According to RPBE//r2SCAN+rVV10, the reaction GeH4(g) → GeH3* + H* (dissociative adsorption) at neighbouring atoms of two dimers in one row (bare Si and bare Si) on clean Si(001)-(2×1) (A = 2.36 nm² per surface cell) (remark: not checked against measurements) has an adsorption energy of the reactant before it reacts (negative values mean binding) of -0.04 eV and a product energy referenced to the separated reactants, at the energetically preferred site found of -1.48 eV. According to r2SCAN+rVV10, the etch step (*Si)2Ge(OH)2 + H2O(g) → (*Si)Ge(OH)3 + *SiH (H2O breaking the Ge-Si back bond; once the site has reacted with 1 H2O) on H/Si$_{0.5}$Ge$_{0.5}$(100)-(2×1) at a coverage of one H on each dimer atom (site: Ge, initial bonds: O 1.79 Å, O 1.80 Å, Si 2.40 Å, Si 2.41 Å, bond broken: 2.41 Å, cell area: 1.22 nm²) (remark: not checked against measurements; one random arrangement of the alloy) has a ΔE$_{ads}$ prior to reaction (< 0 when bound) of -0.52 eV and a relative energy of the product (separated reactants = 0) of -0.05 eV. At the rev-vdW-DF2//r2SCAN+rVV10 level, the reaction SiH3CH3(g) → SiH2CH3* + H* (dissociative adsorption) at the two atoms of one dimer (bare Ge and bare Ge) on otherwise H-covered Ge(001)-2×1 (2.56 nm² cell) (remark: not checked against measurements) shows an adsorption energy of the reactant before it reacts (negative values mean binding) of -0.44 eV and a product energy referenced to the separated reactants of -1.36 eV. At the r2SCAN+rVV10 level, the etch step (*O)Si(CH3)3 + FNO(g) → (*O)SiF(CH3)2 + CH3(NO)(g) (FNO replacing CH3) on methyl-capped low-cristobalite SiO$_{2}$(101) with 2.4 trimethylsiloxyl groups and 2.4 OH per nm² (surface area of 1.63 nm² per cell) (remark: not checked against measurements) shows a ΔE$_{ads}$ before reaction (negative if bound) of -0.13 eV, an energy of reaction between the separated reactants and the separated products of -1.88 eV and a reaction energy from the separated reactants to the separated products, at the best site found of -2.11 eV.